First-principles data

trigonal Ca3S2Te (space group No. 164) by GGA-PBEsol → mean atomic volume 25.0 A^3/atom
hexagonal silver aluminium oxide (space group No. 194), +1.5% uniaxial strain along [1-100] by HSE → calculated minimum direct band gap 4.141 eV
InGaBAlP4 (space group Pm), -1.2% uniaxial strain along [001] by LDA → calculated energy gap 0.54 eV
In3Al3P5Sb (space group P3m1) by PET-MAD-S 1.6 (machine-learned potential) → elastic stiffness coefficient c44 30.37 GPa, Voigt-Reuss-Hill Poisson ratio ν_VRH 0.288, hardness (Vickers, empirical estimate) 4.989 GPa, vL (polycrystal) 5.265 km s⁻¹, vt (polycrystal) 2.874 km s⁻¹, elastic Debye temperature θD 329.5 K
monoclinic VW2CN2 (space group No. 5) by r²SCAN (remark: without LO-TO splitting) → highest optical phonon frequency at Γ 723 cm^-1
infinite-layer LaNiO2, -2% biaxial strain in the (100) plane by PBEsol+DMFT (remark: doubtful: the differences between the cells may be largely numerical noise or rounding) → mass enhancement factor 10.05
monoclinic BiAlO3 (space group No. 8) by GGA-PBEsol → calculated energy gap 1.96 eV
A-type lanthanum sesquioxide by HISS → calculated minimum direct band gap 6.060 eV [experimental value: La2O3 (C-form, Ia-3): optical gap = 5.6 eV (film, onset of strong absorption, UV absorption edge)]
rhombohedral CNH6F (space group No. 160), +0.5% biaxial strain in the (0001) plane by PBEsol+D3(BJ) → mean atomic volume 8.0 A^3/atom
trigonal ordered MgS0.5Te0.5 (space group No. 156), -3% uniaxial strain along [0001] by r²SCAN → calculated energy gap 2.29 eV
orthorhombic Mg2PtCu (space group No. 65), on the lattice of Mg2PtPd by TM → DOS near EF (about ±0.2 eV) 0.336 states/eV per atom
rhombohedral Na2ScInCl6 (space group No. 146) by GGA-PBEsol → elastic Debye temperature θD 182.8 K
tetragonal LiAgAl2S4 (space group No. 82) by MGGAC → effective mass of electrons 0.48 mₑ
cubic Ba2ZrPbO6 (space group No. 225), +1% uniaxial strain along [111], other dimensions held by r²SCAN → min. optical phonon freq. at Γ (imag. as negative) -76.75 cm^-1, direction-averaged optical dielectric constant 4.759, static refractive index n(0) averaged over directions 2.181, Δn (ne − no) 0.007
tetragonal CrGe2 (space group No. 139), on the lattice of CrSi2 by r²SCAN → average nearest-neighbor distance 2.437 Å, average distance from the Ge site to its 10 nearest neighbors 2.496 Å
monoclinic Cs2RbK3At6 (space group No. 8) by GGA-PBEsol → vL (polycrystal) 1.871 km s⁻¹, vt (polycrystal) 0.998 km s⁻¹, elastic Debye temperature θD 89.33 K